Relaxed structures from a DFT study of these cases:
- the etch step (*Ge)(*GeF)GeF2 + H(g) → (*GeF)GeHF2 + *Ge• (H• breaking the Ge-Ge back bond; once the site has reacted with 1 F2) on Ge(110), with one F on each top Ge atom
- the etch step H(g) → H (on the site's own Ge), with the surface's Ge-Ge parted (the first reaction of H• near the Ge-Ge back bond of (*Ge)(*GeF)GeF2; once the site has reacted with 1 F2) on Ge(110), with one F on each top Ge atom

They can include metastable forms and reference structures, such as a clean host or a free molecule. Learned potentials proposed many of the starting structures, and made any amorphous part.

A slab (F14Ge60H13, net moment 1 μB), relaxed in r2SCAN+rVV10 with the first 24 atoms held:
87
Lattice="11.9997 0 0 0 11.3135 0 0 0 25" pbc="T T F"
H 2 0.518 6
H 6 0.518 6
H 10 0.518 6
H 0 3.724 6
H 4 3.724 6
H 8 3.724 6
H 2 6.175 6
H 6 6.175 6
H 10 6.175 6
H 0 9.381 6
H 4 9.381 6
H 8 9.381 6
Ge 2 1.414 7.253
Ge 6 1.414 7.253
Ge 10 1.414 7.253
Ge 0 2.828 7.253
Ge 4 2.828 7.253
Ge 8 2.828 7.253
Ge 2 7.071 7.253
Ge 6 7.071 7.253
Ge 10 7.071 7.253
Ge 0 8.485 7.253
Ge 4 8.485 7.253
Ge 8 8.485 7.253
Ge 1.993 0.003 9.242
Ge 6 0.003 9.238
Ge 9.997 0.009 9.229
Ge 0.003 4.235 9.24
Ge 4.003 4.243 9.224
Ge 8.006 4.236 9.248
Ge 1.999 5.649 9.222
Ge 6.006 5.646 9.219
Ge 3.998 9.907 9.234
Ge 8.005 9.904 9.228
Ge 11.987 9.906 9.227
Ge 10.007 5.653 9.252
Ge 2.004 1.424 11.239
Ge 10.003 1.422 11.219
Ge 4.003 2.83 11.212
Ge 1.977 7.091 11.185
Ge 6.007 7.084 11.184
Ge 3.999 8.479 11.217
Ge 8.026 8.459 11.193
Ge 11.983 8.49 11.212
Ge 5.998 1.399 11.251
Ge 7.993 2.82 11.251
Ge 11.995 2.841 11.252
Ge 10.011 7.028 11.287
Ge 3.947 4.356 13.122
Ge 1.93 5.703 13.181
Ge 5.995 5.676 13.167
Ge 0.044 9.917 13.193
Ge 4.055 9.865 13.238
Ge 8.046 9.88 13.171
Ge 2.062 11.298 13.225
Ge 6.051 11.267 13.217
Ge 10.027 11.308 13.193
Ge 7.943 4.212 13.269
Ge 11.969 4.225 13.283
Ge 9.96 5.649 13.357
F 5.492 2.083 14.749
Ge 3.946 2.912 15.066
Ge 2.026 1.383 15.248
Ge 9.913 1.365 15.212
Ge 2.019 7.092 15.19
Ge 6.073 7.07 15.16
Ge 4.052 8.42 15.234
Ge 0.055 8.525 15.197
Ge 8.015 8.517 15.193
Ge 11.971 2.74 15.263
Ge 10.043 7.186 15.335
Ge 8.15 3.077 15.455
F 9.308 4.303 16.032
F 9.962 0.19 16.489
F 4.409 3.783 16.49
F 2.053 5.919 16.48
F 6.267 5.913 16.468
F 0.159 9.636 16.528
F 7.779 9.635 16.503
F 2.177 0.378 16.646
F 4.091 9.49 16.6
F 0.091 3.768 16.654
F 10.183 6.512 16.923
F 5.792 1.496 17.413
Ge 6.897 2.809 17.549
H 6.306 3.956 18.339
F 8.218 2.13 18.43

A slab (F14Ge60H13, net moment 1 μB), relaxed in r2SCAN+rVV10 with the first 24 atoms held:
87
Lattice="11.9997 0 0 0 11.3135 0 0 0 25" pbc="T T F"
H 2 0.518 6
H 6 0.518 6
H 10 0.518 6
H 0 3.724 6
H 4 3.724 6
H 8 3.724 6
H 2 6.175 6
H 6 6.175 6
H 10 6.175 6
H 0 9.381 6
H 4 9.381 6
H 8 9.381 6
Ge 2 1.414 7.253
Ge 6 1.414 7.253
Ge 10 1.414 7.253
Ge 0 2.828 7.253
Ge 4 2.828 7.253
Ge 8 2.828 7.253
Ge 2 7.071 7.253
Ge 6 7.071 7.253
Ge 10 7.071 7.253
Ge 0 8.485 7.253
Ge 4 8.485 7.253
Ge 8 8.485 7.253
Ge 1.993 0.003 9.242
Ge 6 0.002 9.238
Ge 9.997 0.009 9.229
Ge 0.002 4.236 9.24
Ge 4.003 4.243 9.224
Ge 8.006 4.236 9.248
Ge 1.999 5.649 9.222
Ge 6.005 5.646 9.219
Ge 3.998 9.907 9.234
Ge 8.005 9.904 9.227
Ge 11.987 9.906 9.227
Ge 10.005 5.653 9.253
Ge 2.003 1.425 11.239
Ge 10.002 1.422 11.219
Ge 4.002 2.832 11.213
Ge 1.976 7.092 11.186
Ge 6.007 7.084 11.184
Ge 3.999 8.48 11.217
Ge 8.025 8.46 11.193
Ge 11.983 8.491 11.212
Ge 5.998 1.4 11.252
Ge 7.992 2.821 11.252
Ge 11.995 2.841 11.252
Ge 10.01 7.029 11.288
Ge 3.946 4.357 13.122
Ge 1.93 5.704 13.181
Ge 5.995 5.677 13.168
Ge 0.044 9.918 13.193
Ge 4.054 9.866 13.239
Ge 8.046 9.881 13.173
Ge 2.061 11.299 13.225
Ge 6.05 11.267 13.218
Ge 10.027 11.309 13.193
Ge 7.943 4.213 13.27
Ge 11.969 4.226 13.283
Ge 9.96 5.65 13.357
F 5.492 2.082 14.748
Ge 3.947 2.912 15.065
Ge 2.026 1.385 15.248
Ge 9.913 1.366 15.212
Ge 2.018 7.092 15.191
Ge 6.073 7.071 15.161
Ge 4.051 8.42 15.235
Ge 0.055 8.526 15.196
Ge 8.014 8.518 15.194
Ge 11.971 2.741 15.263
Ge 10.043 7.187 15.335
Ge 8.15 3.078 15.457
F 9.307 4.305 16.034
F 9.962 0.192 16.489
F 4.411 3.785 16.489
F 2.052 5.919 16.48
F 6.266 5.914 16.468
F 0.159 9.637 16.528
F 7.777 9.637 16.503
F 2.177 0.38 16.646
F 4.09 9.49 16.601
F 0.09 3.77 16.654
F 10.185 6.513 16.923
F 5.789 1.495 17.414
Ge 6.895 2.808 17.55
H 6.306 3.953 18.344
F 8.214 2.124 18.431

A slab (F14Ge60H13, net moment 1 μB), relaxed in r2SCAN+rVV10 with the first 24 atoms held:
87
Lattice="11.9997 0 0 0 11.3135 0 0 0 25" pbc="T T F"
H 2 0.518 6
H 6 0.518 6
H 10 0.518 6
H 0 3.724 6
H 4 3.724 6
H 8 3.724 6
H 2 6.175 6
H 6 6.175 6
H 10 6.175 6
H 0 9.381 6
H 4 9.381 6
H 8 9.381 6
Ge 2 1.414 7.253
Ge 6 1.414 7.253
Ge 10 1.414 7.253
Ge 0 2.828 7.253
Ge 4 2.828 7.253
Ge 8 2.828 7.253
Ge 2 7.071 7.253
Ge 6 7.071 7.253
Ge 10 7.071 7.253
Ge 0 8.485 7.253
Ge 4 8.485 7.253
Ge 8 8.485 7.253
Ge 1.992 0.002 9.238
Ge 9.999 0.007 9.227
Ge 0.002 4.239 9.242
Ge 4.001 4.247 9.217
Ge 8.004 4.238 9.247
Ge 6.005 5.648 9.216
Ge 2 5.653 9.232
Ge 3.995 9.905 9.238
Ge 8.006 9.903 9.231
Ge 11.99 9.9 9.224
Ge 6 11.311 9.239
Ge 10.002 5.655 9.254
Ge 2.002 1.425 11.231
Ge 5.996 1.406 11.249
Ge 9.999 1.429 11.21
Ge 4 2.829 11.193
Ge 1.988 7.071 11.221
Ge 6.005 7.086 11.179
Ge 3.999 8.48 11.224
Ge 8.017 8.469 11.206
Ge 11.989 8.469 11.196
Ge 7.991 2.827 11.252
Ge 11.996 2.846 11.256
Ge 10.003 7.029 11.292
Ge 3.983 4.313 13.123
Ge 0.032 9.926 13.139
Ge 1.962 5.685 13.239
Ge 5.997 5.678 13.157
Ge 8.016 9.895 13.191
Ge 2.054 11.291 13.206
Ge 6.025 11.305 13.243
Ge 10.018 11.299 13.164
Ge 7.945 4.222 13.271
Ge 11.981 4.224 13.295
Ge 4.049 9.861 13.254
Ge 9.969 5.653 13.365
Ge 9.926 1.386 15.144
Ge 3.838 2.979 15.14
Ge 0.027 8.578 15.147
Ge 2.009 1.367 15.221
Ge 6.052 7.039 15.167
Ge 1.975 7.133 15.238
Ge 7.985 8.504 15.204
Ge 11.976 2.718 15.259
Ge 10.04 7.207 15.333
Ge 4.046 8.413 15.26
F 5.38 2.146 15.396
Ge 8.193 3.081 15.447
F 9.296 4.335 16.039
F 3.792 4.119 16.425
F 6.237 5.837 16.422
F 0.096 9.742 16.439
F 9.817 0.266 16.478
F 7.724 9.62 16.518
F 2.216 0.355 16.61
F 1.817 6.11 16.626
F 4.165 9.508 16.604
F 0.086 3.736 16.656
F 10.226 6.534 16.913
H 6.645 0.827 17.504
Ge 7.092 2.277 17.483
F 5.862 3.303 18.082
F 8.411 2.501 18.564
